Computed values

HSE06 gives C on Si's site near the interface of SiO2 on 4H-SiC(11-20) (0.9 Å into the 4H-SiC from interface 1, at a site bonded to 3 C + 1 O) (remark: one site in one model; one charge is only metastable; this method missed its lab check; includes rebonding) an E_opt(+2 → +1) above E_V of 4H-SiC of 1.90 eV, a relaxation energy after the vertical transition from charge +2 to +1 of 2.30 eV and a ΔQ between the relaxed geometries of charge states +2 and +1 of 4.7 amu^½ Å.